When one impact of a neutral 25 eV Ar atom on bare Ru(0001) slab (normal incidence, impact line 1.49 Å from one top Ru atom and 1.54 Å from another top Ru atom, slab at 0 K, at peak force on the projectile) is calculated with r²SCAN molecular dynamics (remark: one trajectory, not a mean), the force acting on the projectile is 24.4 eV/Å, the distance r from the incident particle to the nearest Ru atom is 1.74 Å, the projectile depth below the topmost host atom (negative if above) is -0.74 Å and the instantaneous projectile kinetic energy is 7.26 eV.
When the Ge_Ti defect 0.8 Å beneath the Si/Ti-terminated (210) surface of TiSi (axes b < c < a) is calculated with rev-vdW-DF2 (remark: this method missed its lab check on pure metals), the substitution energy of Ge for Ti relative to bulk Ge and bulk Ti is 2.69 eV and the energy change on moving the impurity to this site from an equivalent site 5.1 Å below the surface is -1.38 eV.
We ran transition-state theory on RPBE//r²SCAN+rVV10 on the reaction O-SiH2(NEt2)* + H2O → O-SiH(NEt2)(OH)* + H2 (co-reactant's ligand exchange; following O-H* + SiH2(NEt2)2 → O-SiH2(NEt2)* + HNEt2; the grafted Si is bonded to one O of the surface) on α-cristobalite SiO2(101) with 4.9 single silanols per nm² (1.63 nm² cell) (remark: r2SCAN+rVV10 missed its lab check on barriers; a higher saddle may lie on the way) and found that its decadic logarithm of the unimolecular rate constant (s⁻¹) for reaction of the adsorbed complex at 300 °C is -1.9 and its decadic logarithm of the unimolecular rate constant (s⁻¹) for reaction of the adsorbed complex at 400 °C is 0.1.
When the removal of one surface atom as AsF3(g) on GaAs(110) surface carrying 11.8 adsorbed fluorine atoms per nm², with no adsorbates beforehand (1.35 nm^2 surface supercell) is calculated with rev-vdW-DF2//r²SCAN+rVV10 (remark: not checked against measurements; a rebuilt layer, which a real surface needn't reach; an upper bound), the lowest-energy removal cost among the sites examined, any ligands taken off the surface is 2.68 eV.
When CH3C(CH)O adsorbed on Al/Cu-terminated η2-CuAl(001) (axes b < c < a) is calculated with rev-vdW-DF2 (remark: this method missed its lab check), the formation energy referenced to gas-phase CH$_4$, H$_2$O and H$_2$ is 1.65 eV.
When the carbon-hafnium pair (C$_{Si}$–Hf$_{Si}$) in beta-N$_4$Si$_3$ (P6$_3$/m, no. 176) (overall spin moment 0 μB when the defect charge is 0, 1 μB when it is -1) is calculated with DD-r²SCAN (remark: such barriers missed their lab check, and real ones can be far lower), the Marcus electron-capture barrier, q = 0 is 1.08 eV, the classical h⁺ capture barrier (CCD curve crossing, q$_{initial}$ = -1) is 1.56 eV and the non-radiative hole-capture barrier by Marcus theory, starting from charge state -1 is 2.28 eV.
We ran LAK on r²SCAN geometries on an H atom (of a hydroxyl; nearest O at 0.973 and 2.02 Å; its O has In at 2.10 Å (which has 6 O), In at 2.27 Å (6 O), In at 2.48 Å (7 O)) at interstitial H (charge +1; as a hydroxyl; nearest metals In at 2.4 Å, In at 2.4 Å, In at 2.5 Å, In at 2.7 Å and In at 3.5 Å) in amorphous In2O3 (remark: such values missed their lab check, which had only other elements; a learned potential made the glass; the structure isn't a minimum in HSE06) and found that its ²H quadrupole coupling constant C_Q is 0.271 MHz and its electric field gradient asymmetry parameter is 0.04.
We ran LAK with a full core hole on r²SCAN geometries on an O atom (neighbours Ga at 1.84 Å (which has 4 O), Zn at 2.00 Å (5 O), Zn at 2.05 Å (4 O), Ga at 2.14 Å (5 O)) in a-In–Ga–Zn–O with cation ratio In:Ga:Zn = 2:1:3 (pristine structure from quench run 7, 1 eV line broadening, absolute energy scale set by the measured peak of ZnO) (remark: such values missed their lab check; a learned potential made the glass) and found that its O K-edge onset energy (σ = 0.25 Mb) is 531.70 eV, its O K-edge absorption centroid position in the 528–548 eV window is 538.76 eV, its photon energy of the 1st of 2 absorption maxima at the oxygen K edge is 533.3 eV and its position of the 2nd of 2 oxygen K-edge absorption peaks is 538.4 eV.
We ran RPBE//r²SCAN+rVV10 on the reaction O-TiCl3* + H2O → O-TiCl2(OH)* + HCl (co-reactant's ligand exchange; following O-H* + TiCl4 → O-TiCl3* + HCl; the grafted Ti is bonded to one O and two OH of the surface) on hydroxylated α-Al2O3(0001), with 15.3 bridging OH per nm² (1.37 nm² cell) (remark: r2SCAN+rVV10 missed its lab check on barriers) and found that its forward barrier from the adsorbed state is 0.87 eV, its transition-state energy relative to the separated reactants is 0.54 eV, its reverse barrier height measured from the adsorbed product state is 0.58 eV and its overall ΔE‡ including the desorption step (greatest rise from any state to any that follows it) is 0.87 eV.
When the band of the N-C stretch of CH2 bonded to C and N (2 modes per cell) at the reacting site after the step Hf(NEtMe)4 → Hf(NEtMe)3* + NEtMe* on bare Ge(100), with buckled dimers (p(2×2)) (1.3 nm² cell) is calculated with r²SCAN+rVV10 (remark: the product may have lower forms), the ν̃_harm of the band's lowest-wavenumber component is 843 cm⁻¹ and the harmonic vibrational frequency of the band's highest mode is 849 cm⁻¹.
When the silicon interstitial (Si$_{i}$) in tetragonal MgSe$_2$Zn (P-4m2, no. 115) (alloy with an ordered atomic arrangement) is calculated with r²SCAN+rVV10, the nearest-neighbour Si–Se distance, charge state +2 is 2.50 Å, the nearest-neighbour Si–Se distance, charge state +1 is 2.39 Å, the nearest-neighbour Si–Zn distance, charge state 0 is 2.25 Å and the nearest-neighbour Si–Zn distance, charge state -2 is 2.27 Å.
We ran LDA on antipolar orthorhombic (Pbca) ZrO$_2$ doped with 12.5 cat.% Ce (in-plane cell vectors of the polar phase's (001) plane scaled by +2% biaxial strain, own orientation of lowest energy, one special quasi-random Zr$_{28}$Ce$_4$O$_{64}$ cell) (remark: not checked against measurements) and found that its calculated band-gap energy (counting any defect levels) is 2.10 eV.
When a scandium dopant on a silicon site paired with a vanadium dopant on a silicon site in 4H-CSi (P6$_3$mc, no. 186) (Si(k) and Si(k) sites, total magnetization 1 μ_B (q = -1) and 2 μ_B (q = -2)) is calculated with DD-r²SCAN (remark: the pair isn't bound at some charges; such values missed their lab check), the vertical transition energy for radiative electron capture, initial charge state -1 is 0.31 eV, the vertical excitation energy from the defect level to the CBM, initial charge state -2 is 1.13 eV, the vertical emission energy for radiative capture of a hole by the defect in charge state -2 is 2.37 eV and the vertical photoionisation energy for hole release from charge state -1 is 3.19 eV.
When the dissociation of adsorbed HCOOH to adsorbed CHOH and O on Rh(111) with 1.3 preadsorbed acetylacetonate ligands per nm² (1.57 nm² cell, acac: acetylacetonate) is calculated with RPBE//rev-vdW-DF2 (remark: the barrier may be too high, as the path starts above the reactants' lowest state; any barrier to entering the layer is left out), the apparent activation energy relative to the gas-phase reactant is 1.22 eV.
When gallium on the silicon site near the interface of Si$_3$N$_4$ on polar-face GaN (5.6 Å into the amorphous Si3N4 from interface 1, the Ga face, (0001), of GaN against Si3N4, at a site bonded to 4 N, Fermi level at the VBM of GaN, against α-Ga and Si) is calculated with HISS (remark: one site in one model; a hybrid's energy for a metal is a doubtful reference; not checked against measurements), the formation energy of the defect with charge q = 0 is 1.71 eV and the formation energy of the defect with charge q = -1 is 3.71 eV.
When an ordered monolayer of the phosphonic acid C12H27O3P (R-PO(OH)2 → RPO3H* + H*, R = dodecyl, H* on a surface anion) on bare RuO2(110) is calculated with optB88-vdW on rev-vdW-DF2 geometries (remark: this kind of calculation missed its lab check; r2SCAN+rVV10's magnetism here may be an artefact; at one density or more, not every molecule is bonded to the surface; at one density or more, protons moved, so the layer isn't quite the equation's product; at one density or more, without spin, though the layer may be magnetic; at one density or more, a proton has passed between the heads, so the equation gives their average form), the coverage Γ of lowest E per molecule (tested at 2.55, 3.4 and 5.1) is 2.55 molecules/nm².